DFT results

formula, case, method, remark, result
"O-precovered W(110) (θ = 0.5 ML, threefold hollows, 2×1 structure)", "reaction Ru(tmm)(CO)3 → Ru(tmm)(CO)2* + CO* (Ru(tmm)(CO)3 = tricarbonyl(trimethylenemethane)ruthenium), 1.13 nm² supercell, gas pressure 10 Pa", transition-state theory on r2SCAN+rVV10, "this method missed its lab check on sticking probabilities; a lower path may exist; a lower, reacted state exists; the saddle may be that of another motion", "log kb (base 10, backward reaction, s⁻¹) at 250 °C 7.6"
a-Al2O3 (7.2 OH/nm²), "reaction O-H* + MoO2(acac)2 → O-MoO2(acac)* + Hacac (MoO2(acac)2 = bis(acetylacetonato)dioxomolybdenum) at a full inhibitor layer of acetylacetone (enol) (bound by Hacac + OH* → C5H7O2* + H2O; 3.6 per nm²), 1.11 nm² supercell, gas pressure 10 Pa", transition-state theory on optB88-vdW//r2SCAN+rVV10, not checked against measurements; one patch of a glass that a learned potential made; the slab has a lower form; with estimated vibrations, "log kb (base 10, backward reaction, s⁻¹) at 250 °C -5.4; log10 of the reactive sticking probability at 250 °C -22.1"
clean (100)-oriented TiN surface, "reaction MoCl5 → MoCl4* + Cl* at a full inhibitor layer of phenol (bound by phenol → C6H5O* + ½ H2; 5.6 per nm²), less one molecule per cell,, 1.78 nm² supercell, gas pressure 10 Pa", transition-state theory on r2SCAN+rVV10, "not checked against measurements; each molecule is taken to wait as the bound ion; from a constrained structure, not a true saddle; the top may be a constrained point on the way into the layer; with estimated vibrations", "log kb (base 10, backward reaction, s⁻¹) at 400 °C -8.9; log10 of the reactive sticking probability at 400 °C -4.7"
bare Mo(110), "reaction [O]* + Mo(cht)(CO)3 → [O]Mo(cht)(CO)2* + CO (Mo(cht)(CO)3 = tricarbonyl(cycloheptatriene)molybdenum) at a full inhibitor layer of acetic acid (bound by AcOH → C2H3O* + O* + ½ H2; 3.9 per nm²), 1.54 nm² cell, gas at 10 Pa", transition-state theory on optB88-vdW//r2SCAN+rVV10, "not checked against measurements; a spectator ligand has slipped on or left its metal; from a constrained structure, not a true saddle; with estimated vibrations", "log kb (base 10, backward reaction, s⁻¹) at 250 °C 7.9"
bare copper(110), "reaction C5H14NSi* → CH2* + C4H12NSi* at a full inhibitor layer of (dimethylamino)trimethylsilane (bound by SiMe3(NMe2) → SiC5H14N* + ½ H2; 1.9 per nm²), A = 1.08 nm² per cell", transition-state theory on rev-vdW-DF2//r2SCAN+rVV10, r2SCAN+rVV10 missed its lab check on layers' densities and losses; the products may lie far above their lowest places; the saddle may be that of another motion; with estimated vibrations, "log kb (base 10, backward reaction, s⁻¹) at 250 °C 11.3"
clean (001) surface of C54-type TiSi2, "reaction Hf(MeCp)2Me2 → C14H19Hf* + H* (by C-H scission; Hf(MeCp)2Me2 = dimethylbis(methylcyclopentadienyl)hafnium), 1.57 nm² supercell, gas pressure 10 Pa", transition-state theory on rev-vdW-DF2//r2SCAN+rVV10, this method missed its lab check on sticking probabilities; other bonds change too; the slab has a lower form, "log kb (base 10, backward reaction, s⁻¹) at 250 °C 12.7"
a-HfO2 (6.7 OH/nm²), "reaction [C6H6O3P]* + HfCl4 → Cl* + [C6H6O3P]HfCl3* at a full inhibitor layer of phenylphosphonic acid (bound by PhPO3H2 + OH* → PC6H5O3* + H* + H2O; 3.3 per nm²), 1.19 nm² supercell, gas pressure 10 Pa", transition-state theory on rev-vdW-DF2//r2SCAN+rVV10, "not checked against measurements; from a constrained structure, not a true saddle; in the adsorbed product the ligand only bridges to the surface; one patch of a glass that a learned potential made; the top may be a constrained point on the way into the layer; the top of the way in, as none of the reaction's own was located; with estimated vibrations", "log kb (base 10, backward reaction, s⁻¹) at 250 °C 5.3"
bare ruthenium(0001), "reaction Ru(acac)2(CO)2 → Ru(acac)2(CO)* + CO* (Ru(acac)2(CO)2 = bis(acetylacetonato)dicarbonylruthenium) at a full inhibitor layer of acetylacetone (enol) (bound by Hacac → C5H7O2* + ½ H2; 2.5 per nm²), 1.57 nm² supercell, gas pressure 10 Pa", transition-state theory on optB88-vdW//r2SCAN+rVV10, "not checked against measurements; a higher saddle may lie on the way; from a constrained structure, not a true saddle; other bonds change too; with estimated vibrations", "log kb (base 10, backward reaction, s⁻¹) at 250 °C 11.4"
"Si(110), with one H on each top Si atom", "reaction Si-H* + RuO4 → Si-(RuO4·H)*, 1.25 nm² cell, gas at 10 Pa", transition-state theory on HSE06-D3(BJ)//r2SCAN+rVV10, "r2SCAN+rVV10 missed its lab check on sticking probabilities; a lower path may exist; a lower, reacted state exists", "log kb (base 10, backward reaction, s⁻¹) at 250 °C -19.4; log10 of the reactive sticking probability at 250 °C -1.6"